Calculated properties

crystal & symmetry & expt. & functional & result \\
\hline
Os2Ga5Al & Cmm2 & - & r2SCAN & theoretical density 8.82 g/cm^3; E_compound − E_competing phases 13 meV per atom; cohesive energy 4.58 eV/atom \\
ScBiO₄ & Cmmm & - & r2SCAN+rVV10 & theoretical density 6.89 g/cm^3; E_compound − E_competing phases 20 meV per atom; cohesive energy 5.23 eV/atom \\
IrOsTa₂Si₂ & Pmc2₁ & - & r2SCAN & theoretical density 15.04 g/cm^3; E_compound − E_competing phases 6 meV per atom; cohesive energy 7.49 eV/atom; DOS at EF 0.56 per eV per atom \\
Bi₃In & R-3m & - & r2SCAN+rVV10 & theoretical density 9.66 g/cm^3; E_compound − E_competing phases 56 meV per atom; cohesive energy 2.54 eV/atom; DOS at EF 0.55 per eV per atom \\
Cr₅Ho₁₃Sb₆O₄₂ & C2/m & - & r2SCAN+U & theoretical density 7.92 g/cm^3; E_compound − E_competing phases 4 meV per atom \\
Li₈N₆O₂₀ & P2₁/c & - & r2SCAN+rVV10 & theoretical density 2.43 g/cm^3; E_compound − E_competing phases 18 meV per atom; cohesive energy 4.01 eV/atom \\
Lu₂CaO₄ & Fd-3m & Lu2CaO4 (CaFe2O4 type, Pnma): density 8.09 g/cm³ (single crystal, X-ray diffraction) & r2SCAN & theoretical density 7.20 g/cm^3; E_compound − E_competing phases 36 meV per atom; cohesive energy 6.80 eV/atom \\
aluminum orthoborate & C2/m & - & r2SCAN & theoretical density 3.79 g/cm^3; E_compound − E_competing phases 82 meV per atom; cohesive energy 6.54 eV/atom \\
BaBe3O4 & P-62c & - & r2SCAN & theoretical density 4.39 g/cm^3; E_compound − E_competing phases 9 meV per atom; cohesive energy 6.04 eV/atom \\
ZnB₄N₄ & P-6m2 & - & r2SCAN+rVV10 & theoretical density 3.09 g/cm^3; E_compound − E_competing phases 37 meV per atom; cohesive energy 6.34 eV/atom; DOS at EF 0.04 per eV per atom \\
SnYGeSi₆O & R-3m & - & r2SCAN & theoretical density 3.74 g/cm^3; E_compound − E_competing phases 69 meV per atom; cohesive energy 4.86 eV/atom; DOS at EF 0.05 per eV per atom \\
TiCdDy₆O₁₂ & Cm & - & r2SCAN & theoretical density 8.13 g/cm^3; E_compound − E_competing phases 45 meV per atom \\
Al₂Mg₄Te₇ & Cc & - & r2SCAN & theoretical density 3.98 g/cm^3; E_compound − E_competing phases 18 meV per atom; cohesive energy 3.16 eV/atom \\
AlSi4C4N & R3m & - & r2SCAN & theoretical density 3.23 g/cm^3; cohesive energy 6.29 eV/atom \\
Sn₂Zn₂As₃P & C2 & - & r2SCAN+rVV10 & theoretical density 5.34 g/cm^3; E_compound − E_competing phases 2 meV per atom; cohesive energy 3.13 eV/atom \\
Ba₂Ge₄Te₃Se₇ & Ima2 & - & r2SCAN+rVV10 & theoretical density 5.00 g/cm^3; E_compound − E_competing phases 49 meV per atom; cohesive energy 3.70 eV/atom \\
HfCs₂O₃ & Cmcm & - & r2SCAN & theoretical density 6.33 g/cm^3; E_compound − E_competing phases -71 meV per atom; cohesive energy 5.40 eV/atom \\
tungsten(VI) oxide & P31m & WO3 (P21/c): density 7.27 g/cm³, cohesive energy 2439.8 kJ/mol, or 6.3217 eV per atom (enthalpy of atomisation at 298.15 K) & r2SCAN & theoretical density 6.36 g/cm^3; E_compound − E_competing phases 13 meV per atom; cohesive energy 6.42 eV/atom \\
Sr₆Ge₃N₄ & Ccce & - & PBEsol & theoretical density 4.40 g/cm^3; E_compound − E_competing phases 110 meV per atom; DOS at EF 0.31 per eV per atom \\
NaC₆ & P2/m & - & r2SCAN & theoretical density 2.12 g/cm^3; E_compound − E_competing phases 35 meV per atom; cohesive energy 6.65 eV/atom; DOS at EF 0.24 per eV per atom \\
AlLaGeO₅ & Pbam & - & r2SCAN & theoretical density 5.74 g/cm^3; cohesive energy 6.15 eV/atom \\
Nb₄Ti₄C₅N₃ & R-3m & - & r2SCAN & theoretical density 6.59 g/cm^3; cohesive energy 7.21 eV/atom; DOS at EF 0.342 per eV per atom \\
Al₅Zn₃Ca₂ & Ibam & - & r2SCAN & theoretical density 3.51 g/cm^3; E_compound − E_competing phases 18 meV per atom; cohesive energy 2.96 eV/atom; DOS at EF 0.30 per eV per atom \\
BeZnSe₂ & P-4m2 & - & r2SCAN & theoretical density 4.85 g/cm^3; E_compound − E_competing phases 27 meV per atom; cohesive energy 3.45 eV/atom \\
zincblende aluminium phosphide & - & density 2.42 g/cm³, cohesive energy 198 kcal/mol & r2SCAN & theoretical density 2.34 g/cm^3; E_compound − E_competing phases -587 meV per atom; cohesive energy 4.23 eV/atom \\
Cd₃Ge₃Mo₂O₁₂ & Ia-3d & - & r2SCAN+U & theoretical density 6.39 g/cm^3; E_compound − E_competing phases -32 meV per atom \\
Ti2RhIr3Zn2 & Pn-3m & - & r2SCAN & theoretical density 13.44 g/cm^3; E_compound − E_competing phases 0 meV per atom; cohesive energy 5.69 eV/atom; DOS at EF 0.10 per eV per atom \\
Zn₂HgCu₂ & I4/mmm & - & r2SCAN+rVV10 & theoretical density 10.88 g/cm^3; E_compound − E_competing phases 116 meV per atom; cohesive energy 2.45 eV/atom; DOS at EF 0.22 per eV per atom \\
Cu2ZnNiO4 & C2/m & - & r2SCAN+U & theoretical density 6.67 g/cm^3; E_compound − E_competing phases 64 meV per atom \\
Sn₂₃Hg₄ & I-43m & - & r2SCAN+rVV10 & theoretical density 6.70 g/cm^3; E_compound − E_competing phases 42 meV per atom; cohesive energy 3.02 eV/atom \\
LiHgAsS4 & I-4 & - & r2SCAN+rVV10 & theoretical density 4.08 g/cm^3; cohesive energy 2.96 eV/atom \\
Cr3Tc2C4 & P63/mmc & - & r2SCAN & theoretical density 7.97 g/cm^3; E_compound − E_competing phases 77 meV per atom; cohesive energy 5.89 eV/atom; DOS at EF 0.39 per eV per atom \\